Calculated properties

We ran PBEsol on ZrSiC2 [P3m1] and found that its hole effective mass (harmonic mean over directions) is 1.150 m_0.
We ran PBE on ordered Nb<sub>0.8</sub>Ta<sub>0.2</sub>N [#187] (uniaxially strained by -1% along [0001]) and found that its calculated E<sub>g</sub> is 0.0 eV.
When W3MoN4 [Pmm2] (-0.8% biaxial strain in the (100) plane) is calculated with PBE, the density of electronic states g(E) within roughly 0.2 eV on either side of the Fermi level is 0.510 states/eV per atom, the strain energy is 3.172 meV/atom and the average in-plane normal stress (+ tensile, − compressive) is -6.143 GPa.
When ordered Ga<sub>0.5</sub>Al<sub>0.5</sub>P [#26] is calculated with LDA, the density ρ is 3.322 g/cc, the average nearest-neighbor distance is 2.339 Å, the lattice parameter a is 3.819 Å, the lattice parameter b is 6.607 Å, the c is 6.286 Å and the mean bond length between the P site and its 4 nearest neighbours is 2.344 Å.
We ran PET-OMAD-S (machine-learned potential) on TiTaSi<sub>2</sub> [#25] (remark: doubtful: it relaxed to a cell whose proportions differ from the given one's by over 8%) and found that its isotropic shear modulus μ (Hill approximation) is 70.75 GPa and its VRH Young's modulus is 185.0 GPa.
When CoFe [#65] is calculated with AM05 (remark: doubtful: it includes the strain energy of another functional's geometry), the relative energy E<sub>rel</sub> vs. the CuPt-type polymorph is -66.44 meV/atom.
We ran MACE-MPA-0 (machine-learned potential) on Cu<sub>2</sub>InAlO<sub>4</sub> [#164] and found that its bulk elastic modulus is 130 GPa.
We ran PBEsol on 2H-Si<sub>0.5</sub>Ge<sub>0.5</sub> and found that its V/N is 21 Å3/atom.